Computed values

| compound | space group | functional | result |
|---|---|---|---|
| SrLaPd2In4 | Amm2, orthorhombic | r²SCAN | bulk resistivity times mean free path along the axis where the product is largest 21.0 ×10⁻¹⁶ Ω m² |
| Pd4Cu3Al | I4/mmm, tetragonal | r²SCAN | bulk resistivity times mean free path along the axis where the product is largest 16.1 ×10⁻¹⁶ Ω m² |
| Ag2Zn5Ga5 | C2/m | r²SCAN | bulk resistivity times mean free path along the axis where the product is largest 16.8 ×10⁻¹⁶ Ω m² |
| MnPd3Sb | P4/mmm, tetragonal | r²SCAN | bulk resistivity times mean free path along the axis where the product is largest 18.6 ×10⁻¹⁶ Ω m²; spin polarisation of the current 50 % |
| Sc3PdAl12 | P4/mmm, tetragonal | r²SCAN | bulk resistivity times mean free path along the axis where the product is largest 32.6 ×10⁻¹⁶ Ω m² |
| Yb2ZnOsO6 | C2/m, monoclinic | r²SCAN | bulk resistivity times mean free path along the axis where the product is largest 397 ×10⁻¹⁶ Ω m² |
| Sc4AlGe7 | I-4m2, tetragonal | r²SCAN | bulk resistivity times mean free path along the axis where the product is largest 53.1 ×10⁻¹⁶ Ω m² |
| SrAlP | Pnma, orthorhombic | r²SCAN | bulk resistivity times mean free path along the axis where the product is largest 406 ×10⁻¹⁶ Ω m² |